DFT results

Calculations on a (110)-oriented tetragonal RuIr$_4$Co$_3$ surface (P4/mmm) (d$_{slab}$ = 7.5 Å) with N12 yield a D(E) averaged from about 0.2 eV below to about 0.2 eV above E$_F$ of 1.619 states/eV per atom, a spin polarization around the Fermi energy of -14.35 % and a maximum spin magnetic moment on a single atom of 1.436 μB.
With r2SCAN+rVV10, we obtain for a (10$\bar{1}$0)-oriented trigonal Zr$_6$CO$_2$ surface (P$\bar{3}$1m) (d$_{slab}$ = 14.6 Å) a D(E) averaged from about 0.2 eV below to about 0.2 eV above E$_F$ of 0.745 states/eV per atom.
With GGA-PBEsol, we obtain for hexagonal HfPdAs (P$\bar{6}$2m) a D(E) averaged from about 0.2 eV below to about 0.2 eV above E$_F$ of 0.594 states/eV per atom.
With GGA-PBEsol, we obtain for a (001)-oriented monoclinic MnAu$_6$Ag$_2$ surface (C2/m) (d$_{slab}$ = 16.4 Å) a D(E) averaged from about 0.2 eV below to about 0.2 eV above E$_F$ of 0.352 states/eV per atom, a spin polarization around the Fermi energy of -12.33 % and a maximum spin magnetic moment on a single atom of 4.087 μB.
With LDA, we obtain for a (110)-oriented cubic ZrCu$_2$Zn surface (Fm$\bar{3}$m) (d$_{slab}$ = 10.8 Å) a D(E) averaged from about 0.2 eV below to about 0.2 eV above E$_F$ of 0.489 states/eV per atom.
Calculations on a (100)-oriented film of Ir$_4$Al (around 9 Å thick, {310} surface in the parent cubic setting, substitutional Co on the outermost Ir sites) with HSE12s yield a D(E) averaged from about 0.2 eV below to about 0.2 eV above E$_F$ of 0.393 states/eV per atom, a spin polarization around the Fermi energy of 13.71 % and a maximum spin magnetic moment on a single atom of 2.556 μB.
With HSE, we obtain for a (100)-oriented film of CaMg$_2$Cu$_4$ (roughly 13 angstroms thick, using the ordered phase's crystallographic axes, outermost copper atoms replaced by cobalt) a D(E) averaged from about 0.2 eV below to about 0.2 eV above E$_F$ of 0.382 states/eV per atom, a spin polarization around the Fermi energy of -5.64 % and a maximum spin magnetic moment on a single atom of 1.965 μB.
With GGA-PBEsol, we obtain for tetragonal NiAu$_2$In (I4/mmm) a D(E) averaged from about 0.2 eV below to about 0.2 eV above E$_F$ of 0.481 states/eV per atom and a mean Fermi speed of 7.792 10⁵ m/s.
With LDA, we obtain for a (101)-oriented tetragonal Y$_4$ScS$_4$ surface (I4/m) (d$_{slab}$ = 9.1 Å) a D(E) averaged from about 0.2 eV below to about 0.2 eV above E$_F$ of 0.734 states/eV per atom.
Calculations on a (10$\bar{1}$0)-oriented hexagonal Ta$_2$AgAl$_3$ surface (P6$_3$/mmc) (d$_{slab}$ = 13.4 Å) with HSE yield a D(E) averaged from about 0.2 eV below to about 0.2 eV above E$_F$ of 0.257 states/eV per atom.
With r²SCAN, we obtain for MnFeSi (P-62m) a D(E) averaged from about 0.2 eV below to about 0.2 eV above E$_F$ of 0.552 states/eV per atom, a spin polarization around the Fermi energy of -55.22 %, a G$_{VRH}$ of 85.81 GPa, an E$_{Hill}$ of 219.0 GPa, a second-order elastic constant C$_{11}$ of 292.6 GPa and a second-order elastic constant C$_{12}$ of 96.53 GPa.
Calculations on hexagonal Mg$_2$RuSn (P6$_3$/mmc) with r2SCAN+SOC yield a D(E) averaged from about 0.2 eV below to about 0.2 eV above E$_F$ of 0.564 states/eV per atom.
With GGA-PBEsol, we obtain for a (100)-oriented orthorhombic Y$_2$ZrCo$_2$ surface (Immm) (d$_{slab}$ = 3.8 Å) a D(E) averaged from about 0.2 eV below to about 0.2 eV above E$_F$ of 0.919 states/eV per atom.
With SOGGA, we obtain for the (010) surface of V11Cr (Cmmm) (18.8 Å film) a D(E) averaged from about 0.2 eV below to about 0.2 eV above E$_F$ of 1.608 states/eV per atom.
With OFR2, we obtain for a (010) film of PdNi2P (about 8 Å thick (on the ordered crystal's own axes), with Li for the outermost Pd) a D(E) averaged from about 0.2 eV below to about 0.2 eV above E$_F$ of 0.475 states/eV per atom.
Calculations on a two-dimensional structure of monoclinic TaMoS$_3$Se (Cm) (3 monolayers) with LDA yield a D(E) averaged from about 0.2 eV below to about 0.2 eV above E$_F$ of 0.500 states/eV per atom.